Computed values

- Cs2Pb2I3Cl2Br (space group Amm2, no. 38): BEEF-vdW directionally averaged hole effective mass (harmonic mean) 0.276 m₀
- TiHfSb (space group I4/mmm, no. 139): WC average DOS within approximately ±0.2 eV of the Fermi level 1.024 states/eV per atom
- Na2Li (space group Cmcm, no. 63): LDA average DOS within approximately ±0.4 eV of the Fermi level 0.451 states/eV per atom, alloy formation energy referenced to the P63/mmc phases of sodium and lithium 38.63 meV per atom
- RbAu (space group Fm-3m, no. 225), lattice fixed to that of CsAu: PBEsol theoretical smallest direct gap 2.262 eV
- Ba2SiS2Se2 (space group P21/m, no. 11): BEEF-vdW theoretical VBM–CBM gap 2.79 eV
- TiGe (space group P63/mmc): AM05 formation energy -0.45 eV/atom
- AgZnCl3 (space group Cmc21): r2SCAN+D3(BJ) static dielectric constant 6.1
- WCl3 (space group R-3c, no. 167): HSE06 (remark: doubtful: a missing or small moment may come from starting with too little spin, or none; without LO-TO splitting) maximum zone-center phonon frequency (no LO-TO splitting) 374 cm⁻¹
- Sn2Si5C (space group Cmm2): HSE12s theoretical VBM–CBM gap 0.00 eV
- SrCaIr4Ge4 (space group Cmmm): HSE06 volume per atom 18.3 Å³/atom
- CaScSe2 (space group P4/mmm, no. 123), lattice fixed to that of CaYSe2: PBEsol average DOS within approximately ±0.2 eV of the Fermi level 0.464 states/eV per atom, mean magnitude of the group velocity on the Fermi surface 5.139 10⁵ m/s, ħω_p (directional average) 3.898 eV, free-carrier plasma energy in the ab plane 3.932 eV, c-axis Drude plasma frequency 3.828 eV, direction-averaged ρλ 18.09 10⁻¹⁶ Ω m²
- Cs4Ag2CuAuTe4 (space group Imm2, no. 44): HSE06 electron band mass 0.09 m₀
- SrHOBr (space group P63mc): HSE06 min. optical phonon freq. at Γ (imag. as negative) 35.04 cm⁻¹
- BaSrBi2O2Te3 (space group Cm, no. 8): PBEsol electron band mass 0.41 m₀
- FeV2S6 (space group C2/m): rVV10 crystallographic density D_x 3.686 g cm⁻³, average nearest-neighbour interatomic distance 2.286 Å, unit-cell parameter a 14.96 Å, cell length b 3.235 Å, c 6.940 Å, cell angle beta (conventional cell) 110.0 deg
- AuCrO2 (space group Cmcm): PBEsol shear sound speed (polycrystalline) 2.319 km/s, Debye temperature derived from elastic moduli 343.7 K
- In3BN3P (space group P3m1, no. 156): rSCAN volume per atom 14.8 Å³/atom
- SnSi3 (space group Pmmn, no. 59): LDA theoretical VBM–CBM gap 0.21 eV
- InAlS2 (space group I4/mcm): HSE06 (remark: doubtful: it includes the strain energy of another functional's geometry) formation energy -0.93 eV/atom
- CsK3S2 (space group P-4m2, no. 115): PET-MAD-S 1.6 (machine-learned potential) volume per atom 36.8 Å³/atom
- LaSbO3 (space group R3m): MS2 directionally averaged hole effective mass (harmonic mean) 2.563 m₀
- LiRhS2 (space group R-3m, no. 166): PBEsol volume per atom 15.6 Å³/atom
- Sc2TiN3 (space group P-3m1), on the lattice of Sc2HfN3: WC average DOS within approximately ±0.2 eV of the Fermi level 0.260 states/eV per atom
- Hf3TiCN3 (space group P4mm, no. 99): HSE06 (remark: doubtful: it includes the strain energy of another functional's geometry) formation energy -1.61 eV/atom
- LiLu2O3H (space group Immm): DD-PBE0+SOC theoretical smallest direct gap 5.212 eV
- Cs2SnBr4I2 (space group I4/mmm, no. 139): r2SCAN unit-cell parameter a 8.083 Å, c 11.05 Å, crystallographic density D_x 4.406 g cm⁻³, average nearest-neighbour interatomic distance 2.988 Å, average distance from Br to the nearest atom 2.646 Å
- ZrRhNiGa (space group F-43m): MACE-MPA-0 (machine-learned potential) (remark: without LO-TO splitting) maximum zone-center phonon frequency (no LO-TO splitting) 198 cm⁻¹
- SrYIr4 (space group F-43m): HSE06 volume per atom 18.2 Å³/atom
- Ca2In4S5O3 (space group Cm, no. 8): SevenNet-0+D3(BJ) (machine-learned potential) shear modulus (VRH average) 26.06 GPa, aggregate Young's modulus Y (VRH) 69.97 GPa, highest Gamma-point phonon wavenumber of the calculated cell 461.6 cm⁻¹, Poisson's ratio (Voigt–Reuss–Hill average) 0.342, v_L (polycrystal) 4.861 km/s, shear sound speed (polycrystalline) 2.381 km/s
- SrMg2O3 (space group Immm, no. 71): PBEsol volume per atom 12.2 Å³/atom
- IrSiGe (space group Pmn21): HSE06 volume per atom 16.1 Å³/atom
- Pt3Se4Te2 (space group P3m1), at 0.5 GPa: LDA theoretical VBM–CBM gap 0.00 eV